DFT results

Q: What does DFT-r2SCAN give for LaScTa2O8 (C2) (-3% (100) biaxial strain, out-of-plane dimension fixed) (remark: without LO-TO splitting)?
A: The highest zone-center phonon is 842 cm-1.